{"compound": "trigonal C2 Ga2 Hf1 Sc3", "space_group": "P3m1, no. 156", "method": "r2SCAN", "density of states within about 0.2 eV of the Fermi level [states/eV per atom]": 0.408}
{"compound": "trigonal P2 V1 W1", "space_group": "P-3m1, no. 164", "method": "HSEsol", "computed band gap [eV]": 0.00}